Simulation summary

| crystal | symmetry | method | result | expt. |
|---|---|---|---|---|
| Al1 La2 Mg1 | Fm-3m | OFR2 | volume 28.3 Å³/atom | - |
| WC-type TaN | - | HSE12s | density of states N(E) averaged over approximately EF ± 0.4 eV 0.024 states/eV per atom; Γ-point frequency of the computational cell's topmost phonon branch 621.0 cm^-1 | - |
| Cu1 Nd2 Pt1 | Amm2 | PET-OMat-S (machine-learned potential) | lowest zone-centre optic mode frequency (negative when imaginary) 83.92 cm^-1 | - |
| Ca3 O8 V2 | C2/m | DFT (LDA) | formation energy -3.19 eV atom⁻¹ | Ca3 O8 V2 (R3c): formation enthalpy = -3782.5 kJ/mol (298 K) |
| Na1 Se1 | C2/m | B1WC | computed smallest direct gap 1.790 eV | - |
| BaSr3N4Cl2 | P1 | PET-OMAD-S (machine-learned potential) | Hill-averaged shear modulus GH 22.05 GPa; isotropic Young's modulus in the Voigt–Reuss–Hill (VRH) scheme 56.22 GPa; Γ-point frequency of the computational cell's topmost phonon branch 1297 cm^-1; E_mix (ref. Sr2N2Cl and Ba2N2Cl, both C2/c) 7.506 meV per atom; Poisson's ratio from the Hill-averaged bulk and shear moduli 0.275; vL (polycrystal) 4.046 km/s | - |
| C1 Mg1 Ta3 | Pm-3m | PET-MAD-S 1.6 (machine-learned potential) | volume 15.9 Å³/atom | - |
| Li1 Rh2 Zr1 | P4/mmm | TPSS | computed bandgap 0.00 eV | - |